{"compound": "IGZO (InGaZnO4)", "space_group": "R3m, #160", "system": "substitutional Cd impurity at the Ga site, 1 in 4", "method": "GGA-PBEsol", "net spin moment of the cell [μB]": 0.944, "largest spin moment on one atom [μB]": 0.192}
{"compound": "Ba2SrWO6", "space_group": "R-3, #148", "system": "neutral W-on-Ba antisite, 30-atom cell", "method": "GGA-PBEsol", "net spin moment of the cell [μB]": 2, "largest spin moment on one atom [μB]": 1.097}
{"compound": "TiSiC2", "space_group": "P3m1, #156", "system": "substitutional Sb impurity at the Si site (site 1 of 2), 1 in 8", "method": "LAK", "net spin moment of the cell [μB]": 1, "largest spin moment on one atom [μB]": 0.107}
{"compound": "GeSi2N4", "space_group": "Cc, #9", "system": "substitutional Sb impurity at the Ge site, 1 in 4", "method": "r²SCAN", "net spin moment of the cell [μB]": 1, "largest spin moment on one atom [μB]": 0.198}
{"compound": "MgZnSiO4", "space_group": "Imma", "system": "neutral Zn vacancy, 28-atom cell", "method": "TPSS", "net spin moment of the cell [μB]": 1.984, "largest spin moment on one atom [μB]": 0.191}
{"compound": "cubic perovskite potassium nickel trifluoride", "space_group": "Pm-3m, #221", "system": "substitutional Bi impurity at the Ni site, 1 in 6", "method": "GGA-PBEsol", "remark": "doubtful: the moment doesn't fit the electron count, so bands are partly filled on this k-mesh", "net spin moment of the cell [μB]": 1.417, "largest spin moment on one atom [μB]": 1.484}
{"compound": "ZnCr2O2Se2", "space_group": "Cm, #8", "system": "neutral vacancy on the Se sublattice (site 1 of 3), 28-atom cell", "method": "GGA-PBEsol", "net spin moment of the cell [μB]": 26}
{"compound": "Li3Sb", "space_group": "Fm-3m", "system": "neutral H interstitial, 32-atom cell", "method": "LDA", "remark": "doubtful", "net spin moment of the cell [μB]": 0.002, "largest spin moment on one atom [μB]": 0.001}
{"compound": "In3GaSe4", "space_group": "Cm, #8", "system": "substitutional Pb impurity at the Ga site, under +1% of biaxial strain in the (10-10) plane, 1 in 4", "method": "r2SCAN+rVV10", "remark": "doubtful: the moment doesn't fit the electron count, so bands are partly filled on this k-mesh", "net spin moment of the cell [μB]": 0.627, "largest spin moment on one atom [μB]": 0.063}
{"compound": "lead(II) oxide (PbO)", "system": "substitutional Al impurity at the Pb site in a sheet, 25% Al", "method": "GGA-PBEsol", "net spin moment of the cell [μB]": 1, "largest spin moment on one atom [μB]": 0.057}
{"compound": "Ag2Nb4O11", "space_group": "R3c, #161", "system": "substitutional N impurity at the O site (site 5 of 5), 1 in 22", "method": "r2SCAN+rVV10", "net spin moment of the cell [μB]": 1, "largest spin moment on one atom [μB]": 0.326}
{"compound": "Pb3ZrTi2O9", "space_group": "P4mm, #99", "system": "neutral vacancy on the Pb sublattice (site 3 of 3), 30-atom cell", "method": "GGA-PBE", "remark": "doubtful: the moment doesn't fit the electron count, so bands are partly filled on this k-mesh", "net spin moment of the cell [μB]": 0.905, "largest spin moment on one atom [μB]": 0.117}